{"formula": "gas-phase reaction Sc(NEtMe)3 → Sc(NEtMe)2 + NEtMe", "xc": "a collision-limit estimate on ωB97M-V//PBE0-D3(BJ)", "remark": "not checked against measurements", "log10 of the upper-bound first-order rate constant (s⁻¹) in the high-pressure limit at 200 °C": -19.9, "log10 of the upper-bound first-order rate constant (s⁻¹) in the high-pressure limit at 300 °C": -12.8, "log10 of the upper-bound first-order rate constant (s⁻¹) in the high-pressure limit at 400 °C": -7.9}
{"formula": "the gas-phase reaction [AlCl2(OEt)]2 → 2 AlCl2(OEt)", "xc": "a collision-limit estimate on r²SCAN-D4//PBE0-D3(BJ)", "remark": "not checked against measurements", "log10 of the upper-bound first-order rate constant (s⁻¹) in the high-pressure limit at 200 °C": -11.4, "log10 of the upper-bound first-order rate constant (s⁻¹) in the high-pressure limit at 300 °C": -5.7, "log10 of the upper-bound first-order rate constant (s⁻¹) in the high-pressure limit at 400 °C": -1.7}
{"formula": "the gas-phase reaction InMe(OH)2 → InMe(OH) + OH", "xc": "a collision-limit estimate on CCSD(T)//PBE0-D3(BJ)", "remark": "not checked against measurements", "log10 of the upper-bound first-order rate constant (s⁻¹) in the high-pressure limit at 200 °C": -22.6, "log10 of the upper-bound first-order rate constant (s⁻¹) in the high-pressure limit at 300 °C": -15.6, "log10 of the upper-bound first-order rate constant (s⁻¹) in the high-pressure limit at 400 °C": -10.6}
{"formula": "the gas-phase reaction ZnMe(NCO) → ZnMe + NCO", "xc": "a collision-limit estimate on ωB97M(2)//PBE0-D3(BJ)", "remark": "not checked against measurements", "log10 of the upper-bound first-order rate constant (s⁻¹) in the high-pressure limit at 200 °C": -32.5, "log10 of the upper-bound first-order rate constant (s⁻¹) in the high-pressure limit at 300 °C": -23.7, "log10 of the upper-bound first-order rate constant (s⁻¹) in the high-pressure limit at 400 °C": -17.5}
{"formula": "the gas-phase reaction ZnMeBr → ZnBr + Me", "xc": "a collision-limit estimate on ωB97M-V//PBE0-D3(BJ)", "remark": "not checked against measurements", "log10 of the upper-bound first-order rate constant (s⁻¹) in the high-pressure limit at 200 °C": -16.4, "log10 of the upper-bound first-order rate constant (s⁻¹) in the high-pressure limit at 300 °C": -10.4, "log10 of the upper-bound first-order rate constant (s⁻¹) in the high-pressure limit at 400 °C": -6.2}
{"formula": "gas-phase reaction IrCp(CO)(OH2) → IrCp(OH2) + CO", "xc": "a collision-limit estimate on CCSD(T)//PBE0-D3(BJ)", "remark": "not checked against measurements", "log10 of the upper-bound first-order rate constant (s⁻¹) in the high-pressure limit at 200 °C": -11.0, "log10 of the upper-bound first-order rate constant (s⁻¹) in the high-pressure limit at 300 °C": -5.8, "log10 of the upper-bound first-order rate constant (s⁻¹) in the high-pressure limit at 400 °C": -2.1}
{"formula": "gas-phase reaction GaH3(NHMe2) → GaH3 + HNMe2", "xc": "a collision-limit estimate on CCSD(T)//PBE0-D3(BJ)", "remark": "not checked against measurements", "log10 of the upper-bound first-order rate constant (s⁻¹) in the high-pressure limit at 200 °C": 5.3, "log10 of the upper-bound first-order rate constant (s⁻¹) in the high-pressure limit at 300 °C": 7.4, "log10 of the upper-bound first-order rate constant (s⁻¹) in the high-pressure limit at 400 °C": 8.8}
{"formula": "gas-phase reaction MgClBr → MgCl + Br", "xc": "a collision-limit estimate on PBE0-D3(BJ)", "remark": "not checked against measurements", "log10 of the upper-bound first-order rate constant (s⁻¹) in the high-pressure limit at 200 °C": -26.7, "log10 of the upper-bound first-order rate constant (s⁻¹) in the high-pressure limit at 300 °C": -19.2, "log10 of the upper-bound first-order rate constant (s⁻¹) in the high-pressure limit at 400 °C": -14.0}
{"formula": "gas-phase reaction GaCl2(OiPr) → GaCl2 + OiPr", "xc": "a collision-limit estimate on r²SCAN-D4//PBE0-D3(BJ)", "remark": "not checked against measurements", "log10 of the upper-bound first-order rate constant (s⁻¹) in the high-pressure limit at 200 °C": -18.5, "log10 of the upper-bound first-order rate constant (s⁻¹) in the high-pressure limit at 300 °C": -11.8, "log10 of the upper-bound first-order rate constant (s⁻¹) in the high-pressure limit at 400 °C": -7.2}
{"formula": "gas-phase reaction SiF3(NEt2) → SiF3 + NEt2", "xc": "a collision-limit estimate on CCSD(T)//PBE0-D3(BJ)", "remark": "not checked against measurements", "log10 of the upper-bound first-order rate constant (s⁻¹) in the high-pressure limit at 200 °C": -29.6, "log10 of the upper-bound first-order rate constant (s⁻¹) in the high-pressure limit at 300 °C": -21.1, "log10 of the upper-bound first-order rate constant (s⁻¹) in the high-pressure limit at 400 °C": -15.1}
{"formula": "gas-phase reaction WCl4(NMe2)2 → WCl4(NMe2) + NMe2", "xc": "a collision-limit estimate on CCSD(T)//PBE0-D3(BJ)", "remark": "not checked against measurements", "log10 of the upper-bound first-order rate constant (s⁻¹) in the high-pressure limit at 200 °C": -5.4, "log10 of the upper-bound first-order rate constant (s⁻¹) in the high-pressure limit at 300 °C": -1.0, "log10 of the upper-bound first-order rate constant (s⁻¹) in the high-pressure limit at 400 °C": 2.1}
{"formula": "gas-phase reaction Ru(CO)4(py) → Ru(CO)4 + pyridine", "case": "py: pyridine", "xc": "a collision-limit estimate on r²SCAN-D4//PBE0-D3(BJ)", "remark": "not checked against measurements", "log10 of the upper-bound first-order rate constant (s⁻¹) in the high-pressure limit at 200 °C": 5.6, "log10 of the upper-bound first-order rate constant (s⁻¹) in the high-pressure limit at 300 °C": 7.9, "log10 of the upper-bound first-order rate constant (s⁻¹) in the high-pressure limit at 400 °C": 9.4}
{"formula": "gas-phase reaction BCl3(PMe3) → BCl3 + PMe3", "xc": "a collision-limit estimate on r²SCAN-D4//PBE0-D3(BJ)", "remark": "not checked against measurements", "log10 of the upper-bound first-order rate constant (s⁻¹) in the high-pressure limit at 200 °C": 4.5, "log10 of the upper-bound first-order rate constant (s⁻¹) in the high-pressure limit at 300 °C": 6.9, "log10 of the upper-bound first-order rate constant (s⁻¹) in the high-pressure limit at 400 °C": 8.6}
{"formula": "gas-phase reaction [SnCl2]2 → 2 SnCl2", "xc": "a collision-limit estimate on PBE0-D3(BJ)", "remark": "not checked against measurements", "log10 of the upper-bound first-order rate constant (s⁻¹) in the high-pressure limit at 200 °C": 6.1, "log10 of the upper-bound first-order rate constant (s⁻¹) in the high-pressure limit at 300 °C": 8.3, "log10 of the upper-bound first-order rate constant (s⁻¹) in the high-pressure limit at 400 °C": 9.8}
{"formula": "the gas-phase reaction CoCp(CO)(PF3) → CoCp(CO) + PF3", "xc": "a collision-limit estimate on ωB97M(2)//PBE0-D3(BJ)", "remark": "not checked against measurements; far from the other functionals", "log10 of the upper-bound first-order rate constant (s⁻¹) in the high-pressure limit at 200 °C": -13.0, "log10 of the upper-bound first-order rate constant (s⁻¹) in the high-pressure limit at 300 °C": -7.3, "log10 of the upper-bound first-order rate constant (s⁻¹) in the high-pressure limit at 400 °C": -3.3}
{"formula": "gas-phase reaction SnMe3(NiPr2) → SnMe3 + NiPr2", "xc": "a collision-limit estimate on CCSD(T)//PBE0-D3(BJ)", "remark": "not checked against measurements", "log10 of the upper-bound first-order rate constant (s⁻¹) in the high-pressure limit at 200 °C": -9.7, "log10 of the upper-bound first-order rate constant (s⁻¹) in the high-pressure limit at 300 °C": -4.6, "log10 of the upper-bound first-order rate constant (s⁻¹) in the high-pressure limit at 400 °C": -1.0}